formula, system, method, remark, result
CH3O-covered Si-terminated IrSi(011) (cell axes b < a < c), slab cell with a surface area of 1.57 nm², r2SCAN+rVV10//rev-vdW-DF2, "not checked against measurements; the surface itself rearranges; at best metastable in rev-vdW-DF2; may be far too high, as forms that rebuild the surface were set aside", "average formation energy per adsorbate at a coverage of 10.8 nm⁻², relative to gas-phase CH4, H2O and H2 0.61 eV"
Co(0001) slab with a NH adsorbate layer, slab cell with a surface area of 0.85 nm², r2SCAN+rVV10//rev-vdW-DF2, not checked against measurements, "E_f per adsorbate at 1.2 nm⁻² (average, referenced to NH3(g) and H2(g)) -0.19 eV"
"OH adlayer/HfSi(210) (Si-terminated, b < c < a)", slab cell with a surface area of 1.07 nm², RPBE//rev-vdW-DF2, not checked against measurements; the surface itself rearranges; at best metastable in rev-vdW-DF2, "E_f per adsorbate at 13.1 nm⁻² (average, referenced to H2O(g) and H2(g)) -0.43 eV; E_f per adsorbate at 15.0 nm⁻² (average, referenced to H2O(g) and H2(g)) -0.39 eV"
an adlayer of SiH3 on Mo(110), 1.12 nm² cell, rev-vdW-DF2, at best metastable in rev-vdW-DF2, "E_f per adsorbate at 3.6 nm⁻² (average, referenced to SiH4(g) and H2(g)) -2.19 eV; E_f per adsorbate at 4.5 nm⁻² (average, referenced to SiH4(g) and H2(g)) -2.16 eV; E_f per adsorbate at 5.3 nm⁻² (average, referenced to SiH4(g) and H2(g)) -2.12 eV; E_f per adsorbate at 6.2 nm⁻² (average, referenced to SiH4(g) and H2(g)) -1.96 eV; E_f per adsorbate at 7.1 nm⁻² (average, referenced to SiH4(g) and H2(g)) -1.71 eV"
W(110) slab with a CH adsorbate layer, slab cell with a surface area of 1.14 nm², r2SCAN+rVV10//rev-vdW-DF2, -, "E_f per adsorbate at 14.1 nm⁻² (average, referenced to CH4(g) and H2(g)) 1.01 eV"
an adlayer of CN on Hf/N-terminated HfN(100), 1.03 nm² cell, optB88-vdW//rev-vdW-DF2, not checked against measurements, "average formation energy per adsorbate at a coverage of 8.8 nm⁻², relative to gas-phase CH4, NH3 and H2 1.90 eV; average formation energy per adsorbate at a coverage of 11.7 nm⁻², relative to gas-phase CH4, NH3 and H2 2.46 eV"
an adlayer of Cp on Si-terminated NiSi2(111), 1.54 nm² cell, RPBE//rev-vdW-DF2, "not checked against measurements; at best metastable in rev-vdW-DF2; a forced packing, past saturation", "E_f per adsorbate at 6.5 nm⁻² (average, referenced to CH4(g) and H2(g)) 8.46 eV"
Rh(111) slab with a SiH adsorbate layer, slab cell with a surface area of 1.01 nm², optB88-vdW//rev-vdW-DF2, lies above a mixture of thinner and denser layers in rev-vdW-DF2, "E_f per adsorbate at 13.9 nm⁻² (average, referenced to SiH4(g) and H2(g)) -0.97 eV"
an adlayer of SiH3 on Si-terminated TaSi2(10-12), 1.53 nm² cell, RPBE//rev-vdW-DF2, not checked against measurements; the surface itself rearranges; at best metastable in rev-vdW-DF2, "E_f per adsorbate at 9.2 nm⁻² (average, referenced to SiH4(g) and H2(g)) 0.44 eV"
CH3C-covered Si-terminated PtSi(011) (cell axes b < a < c), slab cell with a surface area of 1.58 nm², rev-vdW-DF2, "not checked against measurements; the surface itself rearranges; at best metastable in rev-vdW-DF2; lies above a mixture of thinner and denser layers in rev-vdW-DF2; may be far too high, as forms that rebuild the surface were set aside", "E_f per adsorbate at 6.3 nm⁻² (average, referenced to CH4(g) and H2(g)) 2.50 eV"
Ni(111) slab with a CN adsorbate layer, slab cell with a surface area of 0.85 nm², rev-vdW-DF2, not checked against measurements, "average formation energy per adsorbate at a coverage of 1.2 nm⁻², relative to gas-phase CH4, NH3 and H2 2.12 eV; average formation energy per adsorbate at a coverage of 2.4 nm⁻², relative to gas-phase CH4, NH3 and H2 2.14 eV; average formation energy per adsorbate at a coverage of 3.5 nm⁻², relative to gas-phase CH4, NH3 and H2 2.16 eV; average formation energy per adsorbate at a coverage of 4.7 nm⁻², relative to gas-phase CH4, NH3 and H2 2.20 eV; average formation energy per adsorbate at a coverage of 11.8 nm⁻², relative to gas-phase CH4, NH3 and H2 3.05 eV"
an adlayer of atomic O on Ni-terminated δ-Ni2Si(100) (axes b < a < c), 1.05 nm² cell, r2SCAN+rVV10//rev-vdW-DF2, "not checked against measurements; the surface itself rearranges; at best metastable in rev-vdW-DF2; may be far too high, as forms that rebuild the surface were set aside", "ΔEf per adsorbate at 11.5 nm^-2 vs. O2(g), mean -2.63 eV"
CH3C adlayer on Al-terminated Al3Ta(110), slab cell with a surface area of 1.4 nm², r2SCAN+rVV10//rev-vdW-DF2, "not checked against measurements; lies above a mixture of thinner and denser layers in rev-vdW-DF2; may be too high, as it was run without spin", "E_f per adsorbate at 5.0 nm⁻² (average, referenced to CH4(g) and H2(g)) 2.49 eV"
Ir(111) slab with a CN adsorbate layer, slab cell with a surface area of 1.03 nm², optB88-vdW//rev-vdW-DF2, -, "average formation energy per adsorbate at a coverage of 1.0 nm⁻², relative to gas-phase CH4, NH3 and H2 2.37 eV; average formation energy per adsorbate at a coverage of 1.9 nm⁻², relative to gas-phase CH4, NH3 and H2 2.37 eV; average formation energy per adsorbate at a coverage of 3.9 nm⁻², relative to gas-phase CH4, NH3 and H2 2.41 eV; average formation energy per adsorbate at a coverage of 5.8 nm⁻², relative to gas-phase CH4, NH3 and H2 2.46 eV; average formation energy per adsorbate at a coverage of 6.8 nm⁻², relative to gas-phase CH4, NH3 and H2 2.51 eV; average formation energy per adsorbate at a coverage of 7.8 nm⁻², relative to gas-phase CH4, NH3 and H2 2.59 eV"
Pt(111) slab with a SiF adsorbate layer, slab cell with a surface area of 1.29 nm², RPBE//rev-vdW-DF2, "the surface itself rearranges; may be far too high, as forms that rebuild the surface were set aside", "average formation energy per adsorbate at a coverage of 7.8 nm⁻², relative to gas-phase HF, SiH4 and H2 -2.51 eV"
adlayer of atomic Si on Si-terminated MnP-type RhSi(011) (axes b < a < c), slab cell with a surface area of 1.58 nm², RPBE//rev-vdW-DF2, not checked against measurements, "E_f per adsorbate at 16.4 nm⁻² (average, referenced to SiH4(g) and H2(g)) 0.02 eV; E_f per adsorbate at 17.7 nm⁻² (average, referenced to SiH4(g) and H2(g)) 0.07 eV"
layer of O(ads) on Si-terminated hex-MoSi2(10-11), slab cell with a surface area of 1.07 nm², rev-vdW-DF2, not checked against measurements; the surface itself rearranges; at best metastable in rev-vdW-DF2, "ΔEf per adsorbate at 20.6 nm^-2 vs. O2(g), mean -3.55 eV"
an adlayer of CH3C on Si-terminated tetragonal WSi2(112), 1.24 nm² cell, RPBE//rev-vdW-DF2, not checked against measurements; the surface itself rearranges, "E_f per adsorbate at 5.6 nm⁻² (average, referenced to CH4(g) and H2(g)) 2.40 eV; E_f per adsorbate at 6.4 nm⁻² (average, referenced to CH4(g) and H2(g)) 2.48 eV; E_f per adsorbate at 8.0 nm⁻² (average, referenced to CH4(g) and H2(g)) 2.69 eV; E_f per adsorbate at 8.8 nm⁻² (average, referenced to CH4(g) and H2(g)) 2.89 eV"
layer of adsorbed SiH on silicon-terminated TiSi2 (111) with the C54 structure (Strukturbericht), slab cell with a surface area of 1.36 nm², rev-vdW-DF2, not checked against measurements; the surface itself rearranges; lies above a mixture of thinner and denser layers in rev-vdW-DF2, "E_f per adsorbate at 2.2 nm⁻² (average, referenced to SiH4(g) and H2(g)) -0.34 eV"
an adlayer of CH3O on Ru/Si-terminated CsCl-type RuSi(110), 0.97 nm² cell, RPBE//rev-vdW-DF2, "not checked against measurements; the surface itself rearranges; at best metastable in rev-vdW-DF2; may be far too high, as forms that rebuild the surface were set aside", "average formation energy per adsorbate at a coverage of 10.3 nm⁻², relative to gas-phase CH4, H2O and H2 1.77 eV; average formation energy per adsorbate at a coverage of 11.3 nm⁻², relative to gas-phase CH4, H2O and H2 2.03 eV; average formation energy per adsorbate at a coverage of 12.3 nm⁻², relative to gas-phase CH4, H2O and H2 2.27 eV"
CHC adlayer on Al-terminated RuAl(100), slab cell with a surface area of 1.07 nm², optB88-vdW//rev-vdW-DF2, not checked against measurements; at best metastable in rev-vdW-DF2, "E_f per adsorbate at 11.2 nm⁻² (average, referenced to CH4(g) and H2(g)) 3.82 eV"
an adlayer of NH on N/Ti-terminated TiN(100), 1.07 nm² cell, optB88-vdW//rev-vdW-DF2, not checked against measurements, "E_f per adsorbate at 0.9 nm⁻² (average, referenced to NH3(g) and H2(g)) 0.45 eV; E_f per adsorbate at 3.7 nm⁻² (average, referenced to NH3(g) and H2(g)) 0.54 eV"
C2H5 adlayer on the Al-terminated γ-TiAl(110) surface, slab cell with a surface area of 1.37 nm², RPBE//rev-vdW-DF2, not checked against measurements; the surface itself rearranges, "E_f per adsorbate at 6.6 nm⁻² (average, referenced to CH4(g) and H2(g)) 2.07 eV"
Ru(10-15) slab with a SiH adsorbate layer, slab cell with a surface area of 1.35 nm², r2SCAN+rVV10//rev-vdW-DF2, at best metastable in rev-vdW-DF2, "E_f per adsorbate at 3.0 nm⁻² (average, referenced to SiH4(g) and H2(g)) -2.61 eV; E_f per adsorbate at 14.8 nm⁻² (average, referenced to SiH4(g) and H2(g)) -1.63 eV"
an adlayer of Cp on Al-terminated Al3Ti(110), 1.87 nm² cell, optB88-vdW//rev-vdW-DF2, not checked against measurements, "E_f per adsorbate at 0.5 nm⁻² (average, referenced to CH4(g) and H2(g)) 5.12 eV; E_f per adsorbate at 1.1 nm⁻² (average, referenced to CH4(g) and H2(g)) 5.11 eV; E_f per adsorbate at 1.6 nm⁻² (average, referenced to CH4(g) and H2(g)) 5.11 eV; E_f per adsorbate at 2.1 nm⁻² (average, referenced to CH4(g) and H2(g)) 5.11 eV; E_f per adsorbate at 2.7 nm⁻² (average, referenced to CH4(g) and H2(g)) 5.20 eV; E_f per adsorbate at 3.2 nm⁻² (average, referenced to CH4(g) and H2(g)) 5.25 eV"
CN adlayer on Si-terminated NbSi2(10-12), slab cell with a surface area of 1.53 nm², optB88-vdW//rev-vdW-DF2, "not checked against measurements; the surface itself rearranges; may be far too high, as forms that rebuild the surface were set aside", "average formation energy per adsorbate at a coverage of 12.4 nm⁻², relative to gas-phase CH4, NH3 and H2 2.30 eV"
OH adsorbed on Al/Co-terminated CoAl(110), slab cell with a surface area of 0.91 nm², r2SCAN+rVV10//rev-vdW-DF2, not checked against measurements; the surface itself rearranges; lies above a mixture of thinner and denser layers in rev-vdW-DF2; the slab's lower magnetic state isn't used, "E_f per adsorbate at 11.0 nm⁻² (average, referenced to H2O(g) and H2(g)) -0.95 eV"
an adlayer of CN on Si-terminated TiSi(210) (axes b < c < a), 0.97 nm² cell, r2SCAN+rVV10//rev-vdW-DF2, not checked against measurements; the surface itself rearranges; at best metastable in rev-vdW-DF2, "average formation energy per adsorbate at a coverage of 11.3 nm⁻², relative to gas-phase CH4, NH3 and H2 3.29 eV"
adlayer of Cp on Al/Rh-terminated RhAl(110), slab cell with a surface area of 1.77 nm², RPBE//rev-vdW-DF2, "not checked against measurements; a forced packing, past saturation", "E_f per adsorbate at 4.5 nm⁻² (average, referenced to CH4(g) and H2(g)) 7.52 eV"
an adlayer of N(CH3)2 on Al-terminated θ-CuAl2(001), 1.46 nm² cell, rev-vdW-DF2, not checked against measurements; the surface itself rearranges, "average formation energy per adsorbate at a coverage of 4.8 nm⁻², relative to gas-phase CH4, NH3 and H2 1.05 eV; average formation energy per adsorbate at a coverage of 5.5 nm⁻², relative to gas-phase CH4, NH3 and H2 1.18 eV"